AgSi₂As₃ (space group Cc) by PET-OMAD-S (machine-learned potential) -> formation energy per atom 0.03 eV/atom
(112̄0) TlSbTeO₆ surface (space group P312), film thickness 7.9 Å by SevenNet-0 (machine-learned potential) -> specific surface energy 0.69 J m⁻²
W₂Mo₂Ir₃Pt (space group Pmm2), neutral point defect V_W, 32 atoms per supercell, pure elements as reference by HSE06 hybrid DFT (remark: doubtful: it includes the strain energy of another functional's geometry) -> defect formation enthalpy ΔHf 3.94 eV
Na₅AuBr₄ (space group C2/m) by HSE06 hybrid DFT -> mean Br–neighbor distance (6 nearest neighbors) 2.994 Å
TiSnPt₂Se₈ (space group P3m1) by OFR2 -> density of states within about 0.4 eV of the Fermi energy 0.214 states/eV per atom
ordered Sc₂Te₀.₂₅Se₀.₇₅ (space group Amm2) by PET-OMat-S (machine-learned potential) -> Voigt–Reuss–Hill shear modulus 42.78 GPa, VRH Young's modulus 107.7 GPa, highest Γ-point phonon frequency of the simulation cell 298.2 1/cm, Sc₂Te–Sc₂Se mixing energy (I4/mmm endmembers as reference) 14.64 meV atom⁻¹, νH 0.259, vL (polycrystal) 5.185 km/s
(100) ZrPd₂Cu surface (space group I4/mmm), film thickness 3.9 Å by r2SCAN meta-GGA -> specific surface energy 2.00 J m⁻²
(110) Co₅Si surface (space group P4/mmm), film thickness 5.4 Å by HISS -> theoretical energy gap 0.00 eV
(112̄0) FePt₂Au surface (space group R3̄m), film thickness 5.5 Å by PBEsol+DMFT -> theoretical energy gap 0.00 eV
La₃Ta₂N₆, slab cut parallel to the (101) plane, ≈12 Å thick, Ta → Cr substitution at the outermost Ta sites by r2SCAN meta-GGA -> density of states within about 0.2 eV of the Fermi energy 0.141 states/eV per atom, spin polarisation of the electronic states near the Fermi level 64.34 %, largest on-site spin moment 2.039 μB
rock-salt scandium monoselenide by r2SCAN+SOC -> density of states within about 0.4 eV of the Fermi energy 0.619 states/eV per atom
CrRh2 (space group I4/mmm), (101) surface, 12.9 Å film by MS-PBEl -> theoretical energy gap 0.00 eV
stannite Cu2ZnGeSe4 (space group I-42m) by r2SCANh -> theoretical E_LUMO − E_HOMO 0.777 eV
Ga3AlN2P2 (space group P3m1), Se substituting for N (next to 1 Al and 3 Ga), 1 in 8 by SCAN (remark: doubtful: it includes the strain energy of another functional's geometry) -> substitution energy 0.60 eV
PbSnTe₂ (space group R3̄m) by DFT (PBEsol) -> formation energy per atom -0.33 eV/atom
AgNCO (space group R3̄), point defect B_N, 1-in-12 replacement by r2SCAN meta-GGA (remark: doubtful: the cell isn't fully relaxed) -> substitution energy -0.23 eV